First-principles data

SevenNet-l3i5 (machine-learned potential) predicts that trigonal Au2SrSnO4 (space group P-3m1, trigonal) (+1.2% (10-10) biaxial strain) has an elastic strain energy of 2.041 meV per atom and a mean biaxial stress (tension positive) of 1.522 GPa.
PET-OMat-S (machine-learned potential) predicts that orthorhombic Hf3Nb4 (space group Fmm2, orthorhombic) (ε_[010] = -1.5%, uniaxial) has an elastic strain energy of 1.176 meV per atom and an applied uniaxial stress (σ > 0 for tension) of -1.232 GPa.
Stillinger-Weber (force field) predicts that monoclinic Cd3ZnSe2Te2 (space group Cm, monoclinic) (ε_[001] = -3%, uniaxial) has an elastic strain energy of 5.616 meV per atom and an applied uniaxial stress (σ > 0 for tension) of -2.022 GPa.
GFN1-xTB (tight binding) gives trigonal Ge5Si7 (space group P3m1, trigonal) (ε_[1-100] = +2%, uniaxial) an elastic strain energy of 3.169 meV per atom and an applied uniaxial stress (σ > 0 for tension) of 2.179 GPa.
rigid-ion Morse (force field) predicts that monoclinic SnGe3O8 (space group C2/m, monoclinic) (-0.5% (001) biaxial strain) has an elastic strain energy of 0.746 meV per atom and a mean biaxial stress (tension positive) of -2.382 GPa.
DFT-PBEsol gives monoclinic HfZrO4 (space group P2_1, monoclinic) (-2.4% (001) biaxial strain) an elastic strain energy of 18.18 meV per atom and a mean biaxial stress (tension positive) of -10.43 GPa.
PET-OMat-S (machine-learned potential) predicts that trigonal GaAl2N3 (space group P3m1, trigonal) (+2% biaxial strain in (11-20), no Poisson relaxation) has an elastic strain energy of 12.06 meV per atom and a mean biaxial stress (tension positive) of 8.456 GPa.
DFT-PBEsol predicts that orthorhombic SiGe (space group Imm2, orthorhombic) (-1% (001) biaxial strain) has an elastic strain energy of 2.123 meV per atom and a mean biaxial stress (tension positive) of -1.516 GPa.
PET-OMat-S (machine-learned potential) gives β-quartz SiO2 (-2% (0001) biaxial strain) an elastic strain energy of 5.058 meV per atom and a mean biaxial stress (tension positive) of -2.875 GPa.
SevenNet-0 (machine-learned potential) gives NiAs-type MoN (space group P63/mmc) (+4.5% biaxial strain in the (0001) plane, other dimensions held) an elastic strain energy of 84.19 meV per atom and a mean biaxial stress (tension positive) of 26.54 GPa.
MEAM (force field) gives trigonal MnFe2Ni9 (space group P-3m1, trigonal) (+1.5% biaxial strain in (0001), no Poisson relaxation) an elastic strain energy of 6.392 meV per atom and a mean biaxial stress (tension positive) of 5.815 GPa.
MACE-MPA-0 (machine-learned potential) predicts that hexagonal La5AgPb3 (space group P6_3/mcm, hexagonal) (+1.6% (10-10) biaxial strain) has an elastic strain energy of 2.513 meV per atom and a mean biaxial stress (tension positive) of 0.732 GPa.
PET-OMat-S (machine-learned potential) predicts that trigonal Zn2STe (space group P3m1, trigonal) (-2.25% (11-20) biaxial strain) has an elastic strain energy of 7.161 meV per atom and a mean biaxial stress (tension positive) of -2.091 GPa.
CHGNet 0.3.0 (machine-learned potential) gives hexagonal CuIn2SnO6 (space group P-6m2, hexagonal) (-1% (0001) biaxial strain) an elastic strain energy of 1.916 meV per atom and a mean biaxial stress (tension positive) of -2.341 GPa.
rigid-ion Morse (force field) gives monoclinic SnSiO4 (space group P2, monoclinic) (ε_[010] = -1.5%, uniaxial) an elastic strain energy of 0.317 meV per atom and an applied uniaxial stress (σ > 0 for tension) of -0.418 GPa.
DFT-PBEsol predicts that orthorhombic CuCoTiO4 (space group Imma, orthorhombic) (-1% (001) biaxial strain) has an elastic strain energy of 1.777 meV per atom and a mean biaxial stress (tension positive) of -2.688 GPa.